Formula  System  Method  Remark  Initial-state In 1s core-level binding energy shift relative to the In average in the defect-free film [eV]
a-InGaZnO4 (low density, 5.24 g/cc)  In atom (neighbours O at 2.08, 2.10, 2.21, 2.23, 2.29 and 2.63 Å; nearest metal Zn at 2.89 Å), quenched, defect-free, sample ID 1  DFT (r2SCAN)  not checked against measurements; a learned potential made the glass  0.50